Within rev-vdW-DF2, the cleavage of cyclo[CH(SiI3)CHCHCHCH]* into C5H5* and SiI3* on the Si-terminated (021) facet of C49-phase TiSi2 (cell edges a < c < b) is found to have a Si-C bond length in the transition state (breaking bond) of 2.38 angstrom, a ν‡ (magnitude of the imaginary frequency, fixed slab) of 61 1/cm, a q_ads(TS), net Bader charge of -0.91 e and a ΔZPE‡ (forward) of -0.06 eV.

Within DD-r2SCAN, the As(O) defect in baddeleyite-type HfO2 (3-fold Hf-coordinated O site, mean distance 2.08 Å, total magnetic moment 0 μB for q = +1 and 1 μB for q = 0) (remark: it has rearranged away from the named sites; a lower electronic state was found; one charge is never the lowest (negative U); such values missed their lab check) is found to have a classical (Franck-Condon) emission energy for radiative electron capture at charge +1 of 0.72 eV and an E_abs for electron photoemission to the conduction band from q = 0 (vertical) of 4.40 eV.

Within ωB97M-V//r2SCAN+rVV10 with a CCSD(T) cluster correction, the etch step (*Si)2(*SiH)SiH + H2O(g) + H2O(g) → (*Si)2SiH(OH) + *SiH2 + H2O(g) (H2O breaking the Si-Si dimer bond, with a second H2O as the proton's relay) on H-terminated Si(100)-(2×1), one H per dimer atom (surface unit cell of 1.18 nm²) (remark: not checked against measurements) is found to have a pre-reaction coadsorption energy of both molecules, negative when bound of -0.53 eV, an energy of the separated products relative to the separated reactants of -0.79 eV, an energy of reaction from the isolated reactants to the adsorbed products, without desorption of -1.09 eV and a product desorption energy of 0.31 eV.

Within hybrid DFT (HSE06), H at an interstitial site in amorphous In-Ga-Zn oxide (In:Ga:Zn = 2:3:1 at. ratio) (sample-averaged, E_F = CBM, ½H2 reference) (remark: a learned potential made the glass; the activation energy is too high, to judge by measurements) is found to have a combined formation (lowest) and long-range migration energy, E_f + E_b, in the +1 charge state of 0.40 eV.

The metal atom (of those within 4 Å) whose 1s level changes most at interstitial H (charge +1) in a-In–Ga–Zn–O with cation ratio In:Ga:Zn = 4:2:3 was studied in HSE06 ΔSCF on r2SCAN geometries (remark: not checked against measurements; a learned potential made the glass; some sites aren't minima in HSE06; some sites include a lasting rearrangement of the glass), where its site-to-site variation (1σ) in the In 3d core-level shift across the 9 sites where the atom in question is In equals 0.33 eV.

Within rev-vdW-DF2, CH3 adsorbed on Ru/Si-terminated CsCl-type RuSi(110) (0.97 nm² surface supercell) is found to have a Φ at 10.3 adsorbates per nm² of 4.14 eV and an average net Bader charge on each adsorbate at 10.3 nm^-2 of -0.53 e.

Within r2SCAN+rVV10, TiO2 in the rutile structure with Gd on 2 of the Ti sites and 1 O site left vacant in 12 formula units (most stable configuration found, cell and ions fully relaxed, P1 symmetry, ideal rutile axes (a ≤ b)) (remark: not checked against measurements; the rutile cell is partly reconstructed; the rutile cell can't hold a distortion that may lower it) is found to have a unit-cell dimension a of 4.659 angstrom, a unit-cell dimension b of 4.678 angstrom, a unit cell parameter c of 3.100 angstrom, a V per formula unit of 33.66 Å^3 and a maximum lattice angle deviation from 90° of 4.6 degrees.

Within a mean-field microkinetic model on optB88-vdW//rev-vdW-DF2 (worse than guessing on published processes), Rh growth on Rh(111) by thermal ALD with alternating pulses of Rh(acac)3 and H2 (doses: 10 Pa for 2 s then 100 Pa for 10 s, with 5 s purges, acac: acetylacetonate) (remark: this model missed its lab check; the model has no sink for the precursor's carbon, so any that stays limits growth; no growth of Rh, with solid C favoured; that may be false, as this functional puts deposition too far uphill; not yet steady) is found to have a net Rh deposition per ALD cycle at 100 °C of 0.00 atoms/nm².